The (001) surface of MnCo$_{2}$Al$_{4}$ in I4/mmm was studied in r2SCAN meta-GGA, where its E$_{vac}$ − E$_{F}$ equals 3.3 eV.
BaLaMgRuO$_{6}$ in Cm was studied in r2SCAN meta-GGA, where its highest magnetic moment on any atom equals 1.52 Bohr magnetons, its spontaneous magnetization equals 0.00 T and its magnetic energy difference ΔE = E$_{other}$ − E$_{FM}$ (lowest-energy other order) equals -31 meV per magnetic atom.
scandium carbodiimide (Sc$_{2}$(CN$_{2}$)$_{3}$) in R$\bar{3}$c was studied in r2SCAN meta-GGA, where its magnetization M equals 0.0 μ_B/atom.
Within Boltzmann equation in the hybrid HSE06, Mn$_{2}$TiO$_{6}$ in P$\bar{3}$1m is found to have a fractional contribution of the wave-like channel to κ$_{ph}$ at room temperature (BTE, HSE06 force constants) of 5.00 % and a mean relative phonon linewidth at room temperature (HSE06) of 1.7 %.
Within r2SCANh, potassium tetrabromoindate (KInBr$_{4}$) in Pnna is found to have a magnetization M of 0.0 μ_B/atom.
Within perturbation theory (r2SCAN), Bi$_{4}$Te$_{3}$Se$_{3}$ in R3m (temperature: 600, bands: hse06, carriers: holes, doping: 19) is found to have a clamped-ion permittivity ε$_{∞}$ used for AMSET transport calculations of 19.3.
silver molybdate (Ag$_{2}$MoO$_{4}$) in Fd$\bar{3}$m was studied in HSE06 hybrid DFT, where its magnetization M equals 0.0 μ_B/atom.
Ca3SnTe4 in P4/mmm was studied in r2SCAN with the gap of HSE06, with independent particles, where its k (film, λ = 248 nm) equals 1.85 and its Re(ñ) of the film at 248 nm equals 2.10.